Calculated properties

At the r2SCAN+rVV10 level, amorphous B52Si35Ca13 oxide (remark: a learned potential made the glass; the cells have voids) shows a speed of sound (longitudinal) of 4.98 km s⁻¹ and a transverse sound speed cT of 2.85 km s⁻¹.